Crystal & System & Functional & Remark & Mo 3d5/2 BE (vs. E$_F$, one-point calibration to experiment) [eV] & ΔBE(Mo 3d5/2) vs. the substrate peak [eV] \\
\hline
bare Mo(110) & surface Mo atom (bonded to 10 Mo, and to 2 C of the adsorbate; 0.1 Å above the adsorbate-free surface's top heavy atom; one of 2 alike) beside intact adsorbed Pt(MeCp)Me3, coverage 0.89 per nm² & RPBE ΔSCF on r2SCAN+rVV10 geometries & its lab check passed, but had no case like this; partly dissociated, with a bond stretched by over 18% & 227.75 & -0.14 \\